{"compound": "triclinic C23H32N4", "space_group": "#1", "method": "r2SCAN+rVV10", "elastic stiffness constant C44 [GPa]": 8.3, "elastic stiffness constant C55 [GPa]": 5.9, "elastic stiffness constant C66 [GPa]": 6.0, "elastic stiffness constant C14 [GPa]": 1.7, "elastic stiffness constant C15 [GPa]": -2.9, "elastic stiffness constant C16 [GPa]": -0.6}
{"compound": "tetragonal Ge2Ti3", "space_group": "#127", "method": "DFT (r2SCAN)", "elastic stiffness constant C11 [GPa]": 274, "elastic stiffness constant C12 [GPa]": 82.3, "elastic stiffness constant C13 [GPa]": 88.4, "elastic stiffness constant C33 [GPa]": 195, "elastic stiffness constant C44 [GPa]": 110, "elastic stiffness constant C66 [GPa]": 84.6}
{"compound": "orthorhombic DyGa", "space_group": "#63", "method": "DFT (r2SCAN)", "elastic stiffness constant C11 [GPa]": 116, "elastic stiffness constant C12 [GPa]": 45.7, "elastic stiffness constant C13 [GPa]": 54.1, "elastic stiffness constant C22 [GPa]": 144, "elastic stiffness constant C23 [GPa]": 37.1, "elastic stiffness constant C33 [GPa]": 129}
{"compound": "TiNbGaAl", "space_group": "Pmmm", "method": "DFT (r2SCAN)", "elastic stiffness constant C44 [GPa]": 118, "elastic stiffness constant C55 [GPa]": 124, "elastic stiffness constant C66 [GPa]": 106}
{"compound": "triclinic F12NiTa2", "space_group": "#2", "method": "r2SCAN+U+rVV10", "elastic stiffness constant C44 [GPa]": 21.3, "elastic stiffness constant C55 [GPa]": 23.0, "elastic stiffness constant C66 [GPa]": 18.9, "elastic stiffness constant C14 [GPa]": -4.3, "elastic stiffness constant C15 [GPa]": -3.4, "elastic stiffness constant C16 [GPa]": 2.3}
{"compound": "orthorhombic B6Ta2Ti3", "space_group": "#65", "method": "DFT (r2SCAN)", "elastic stiffness constant C11 [GPa]": 572, "elastic stiffness constant C12 [GPa]": 104, "elastic stiffness constant C13 [GPa]": 150, "elastic stiffness constant C22 [GPa]": 543, "elastic stiffness constant C23 [GPa]": 125, "elastic stiffness constant C33 [GPa]": 470}
{"compound": "monoclinic Sc2Si4Ti3", "space_group": "#14", "method": "DFT (r2SCAN)", "elastic stiffness constant C11 [GPa]": 245, "elastic stiffness constant C12 [GPa]": 82.1, "elastic stiffness constant C13 [GPa]": 64.0, "elastic stiffness constant C22 [GPa]": 242, "elastic stiffness constant C23 [GPa]": 64.5, "elastic stiffness constant C33 [GPa]": 257}
{"compound": "OsOF4", "space_group": "P21/c", "method": "r2SCAN+rVV10", "elastic stiffness constant C46 [GPa]": -1.2}
{"compound": "orthorhombic CuGaTaZn", "space_group": "#47", "method": "DFT (r2SCAN)", "elastic stiffness constant C44 [GPa]": 90.5, "elastic stiffness constant C55 [GPa]": 101, "elastic stiffness constant C66 [GPa]": 117}
{"compound": "triclinic O24P6V7", "space_group": "#2", "method": "r2SCAN+U", "elastic stiffness constant C45 [GPa]": -4.8, "elastic stiffness constant C46 [GPa]": -4.7, "elastic stiffness constant C56 [GPa]": 2.7}
{"compound": "cubic FeV3", "space_group": "#223", "method": "DFT (r2SCAN)", "elastic stiffness constant C11 [GPa]": 358, "elastic stiffness constant C12 [GPa]": 97.0, "elastic stiffness constant C44 [GPa]": 67.5}
{"compound": "tetragonal Sc3ZnZr2", "space_group": "#123", "method": "DFT (r2SCAN)", "elastic stiffness constant C11 [GPa]": 126, "elastic stiffness constant C12 [GPa]": 36.0, "elastic stiffness constant C13 [GPa]": 54.9, "elastic stiffness constant C33 [GPa]": 102, "elastic stiffness constant C44 [GPa]": 53.2, "elastic stiffness constant C66 [GPa]": 34.7}
{"compound": "triclinic C27H29NO6S", "space_group": "#1", "method": "r2SCAN+rVV10", "elastic stiffness constant C45 [GPa]": 1.1, "elastic stiffness constant C46 [GPa]": 1.2, "elastic stiffness constant C56 [GPa]": 0.3}
{"compound": "Sc5Ga4Al", "space_group": "P4/mmm", "method": "DFT (r2SCAN)", "elastic stiffness constant C11 [GPa]": 97.2, "elastic stiffness constant C12 [GPa]": 75.3, "elastic stiffness constant C13 [GPa]": 76.1, "elastic stiffness constant C33 [GPa]": 95.6, "elastic stiffness constant C44 [GPa]": 79.0, "elastic stiffness constant C66 [GPa]": 79.2}
{"compound": "monoclinic Ba8IrZn2", "space_group": "#12", "method": "r2SCAN+rVV10", "elastic stiffness constant C44 [GPa]": 1.5, "elastic stiffness constant C55 [GPa]": 6.5, "elastic stiffness constant C66 [GPa]": 4.8, "elastic stiffness constant C15 [GPa]": 3.6, "elastic stiffness constant C25 [GPa]": 0.6, "elastic stiffness constant C35 [GPa]": -3.4}
{"compound": "trigonal As8Ga9N", "space_group": "#157", "method": "DFT (r2SCAN)", "elastic stiffness constant C11 [GPa]": 153, "elastic stiffness constant C12 [GPa]": 44.9, "elastic stiffness constant C13 [GPa]": 35.6, "elastic stiffness constant C33 [GPa]": 165, "elastic stiffness constant C44 [GPa]": 44.4, "elastic stiffness constant C15 [GPa]": -13.8}
{"compound": "orthorhombic MgSb2Sr2", "space_group": "#36", "method": "r2SCAN+rVV10", "elastic stiffness constant C11 [GPa]": 82.0, "elastic stiffness constant C12 [GPa]": 26.5, "elastic stiffness constant C13 [GPa]": 25.2, "elastic stiffness constant C22 [GPa]": 61.4, "elastic stiffness constant C23 [GPa]": 23.8, "elastic stiffness constant C33 [GPa]": 37.8}
{"compound": "SrPdAgGa2", "space_group": "P4/nmm", "method": "DFT (r2SCAN)", "elastic stiffness constant C11 [GPa]": 92.2, "elastic stiffness constant C12 [GPa]": 40.3, "elastic stiffness constant C13 [GPa]": 65.9, "elastic stiffness constant C33 [GPa]": 90.1, "elastic stiffness constant C44 [GPa]": 27.1, "elastic stiffness constant C66 [GPa]": 15.4}
{"compound": "orthorhombic CoTiZn2", "space_group": "#59", "method": "DFT (r2SCAN)", "elastic stiffness constant C11 [GPa]": 269, "elastic stiffness constant C12 [GPa]": 73.4, "elastic stiffness constant C13 [GPa]": 73.5, "elastic stiffness constant C22 [GPa]": 192, "elastic stiffness constant C23 [GPa]": 107, "elastic stiffness constant C33 [GPa]": 196}
{"compound": "C-type O9P3Rh", "method": "DFT (r2SCAN)", "elastic stiffness constant C46 [GPa]": 10.9}
{"compound": "pyrophyllite dehydroxylate (Al2O11Si4)", "method": "r2SCAN+rVV10", "elastic stiffness constant C24 [GPa]": 9.5, "elastic stiffness constant C25 [GPa]": 5.6, "elastic stiffness constant C26 [GPa]": -14.1, "elastic stiffness constant C34 [GPa]": 0.0, "elastic stiffness constant C35 [GPa]": 1.0, "elastic stiffness constant C36 [GPa]": 4.0}
{"compound": "orthorhombic BaF6Te", "space_group": "#43", "method": "DFT (r2SCAN)", "elastic stiffness constant C11 [GPa]": 68.0, "elastic stiffness constant C12 [GPa]": 16.8, "elastic stiffness constant C13 [GPa]": 26.2, "elastic stiffness constant C22 [GPa]": 78.9, "elastic stiffness constant C23 [GPa]": 19.6, "elastic stiffness constant C33 [GPa]": 44.7}
{"compound": "ScZr3Mn8", "space_group": "Cm", "method": "DFT (r2SCAN)", "elastic stiffness constant C44 [GPa]": 71.1, "elastic stiffness constant C55 [GPa]": 70.3, "elastic stiffness constant C66 [GPa]": 69.6, "elastic stiffness constant C15 [GPa]": 8.3, "elastic stiffness constant C25 [GPa]": -3.2, "elastic stiffness constant C35 [GPa]": -0.2}
{"compound": "LiTi2O4", "space_group": "C2/m", "method": "r2SCAN+U", "elastic stiffness constant C11 [GPa]": 259, "elastic stiffness constant C12 [GPa]": 72.5, "elastic stiffness constant C13 [GPa]": 95.9, "elastic stiffness constant C22 [GPa]": 332, "elastic stiffness constant C23 [GPa]": 94.9, "elastic stiffness constant C33 [GPa]": 250}
{"compound": "monoclinic F2H4O", "space_group": "#14", "method": "r2SCAN+rVV10", "elastic stiffness constant C46 [GPa]": 0.2}
{"compound": "orthorhombic La3Ni2Si2", "space_group": "#71", "method": "DFT (r2SCAN)", "elastic stiffness constant C44 [GPa]": 12.3, "elastic stiffness constant C55 [GPa]": 19.0, "elastic stiffness constant C66 [GPa]": 38.4}
{"compound": "Mn2FeCo2IrAl2", "space_group": "P-4m2", "method": "DFT (r2SCAN)", "elastic stiffness constant C11 [GPa]": 334, "elastic stiffness constant C12 [GPa]": 26.4, "elastic stiffness constant C13 [GPa]": 123, "elastic stiffness constant C33 [GPa]": 243, "elastic stiffness constant C44 [GPa]": 145, "elastic stiffness constant C66 [GPa]": 63.5}
{"compound": "rhombohedral Pd4Y3", "space_group": "#148", "method": "DFT (r2SCAN)", "elastic stiffness constant C11 [GPa]": 128, "elastic stiffness constant C12 [GPa]": 86.7, "elastic stiffness constant C13 [GPa]": 78.4, "elastic stiffness constant C33 [GPa]": 156, "elastic stiffness constant C44 [GPa]": 29.3, "elastic stiffness constant C14 [GPa]": 1.9}
{"compound": "BaSrAg2Zn2", "space_group": "P-3m1", "method": "DFT (r2SCAN)", "elastic stiffness constant C11 [GPa]": 59.5, "elastic stiffness constant C12 [GPa]": 43.0, "elastic stiffness constant C13 [GPa]": 27.8, "elastic stiffness constant C33 [GPa]": 37.7, "elastic stiffness constant C44 [GPa]": 9.5, "elastic stiffness constant C14 [GPa]": 0.0}
{"compound": "MnFeGe", "space_group": "Pmmn", "method": "DFT (r2SCAN)", "elastic stiffness constant C11 [GPa]": 132, "elastic stiffness constant C12 [GPa]": 88.6, "elastic stiffness constant C13 [GPa]": 88.8, "elastic stiffness constant C22 [GPa]": 231, "elastic stiffness constant C23 [GPa]": 49.6, "elastic stiffness constant C33 [GPa]": 247}
{"compound": "tetragonal Bi5ISr8", "space_group": "#82", "method": "r2SCAN+rVV10", "elastic stiffness constant C11 [GPa]": 64.9, "elastic stiffness constant C12 [GPa]": 14.0, "elastic stiffness constant C13 [GPa]": 13.5, "elastic stiffness constant C33 [GPa]": 65.8, "elastic stiffness constant C44 [GPa]": 16.0, "elastic stiffness constant C66 [GPa]": 16.4}
{"compound": "SrCa2IrO6", "space_group": "P21/c", "method": "DFT (r2SCAN)", "elastic stiffness constant C11 [GPa]": 191, "elastic stiffness constant C12 [GPa]": 89.5, "elastic stiffness constant C13 [GPa]": 67.9, "elastic stiffness constant C22 [GPa]": 214, "elastic stiffness constant C23 [GPa]": 52.7, "elastic stiffness constant C33 [GPa]": 164}